r2SCAN+rVV10 run on a-SiO₂ surface at a coverage of 4.1 OH/nm², band of the torsion of CH3 bonded to C (mixed with the skeletal bend at Hf bonded to three N and O; 2 modes per cell) at the reacting site after the step O-H* + Hf(NEtMe)4 → O-Hf(NEtMe)3* + HNEtMe, 1.5 nm² surface cell (remark: one small patch, and a learned potential made the glass; the product may have lower forms; less sure, as it couples to atoms that were held) finished: band composition (share of the assigned motion) = 29 %